Computed values

Crystal & Functional & Remark & Refractive index at 1550 nm \\
\hline
amorphous Ge15Te45Se40 & r2SCAN with HSE06's shift & a learned potential made the glass & 3.545 \\
melt-quenched amorphous Ga$_{22}$Ge$_{31}$Te$_{47}$ & r2SCAN with HSE06's shift & a learned potential made the glass & 4.106 \\
melt-quenched amorphous Ge$_{10}$Sb$_{11}$Se$_{79}$ & r2SCAN with HSE06's shift & a learned potential made the glass & 2.767 \\
melt-quenched amorphous In$_{10}$Sb$_{48}$Se$_{15}$Te$_{27}$ & r2SCAN with HSE06's shift & a learned potential made the glass & 5.159 \\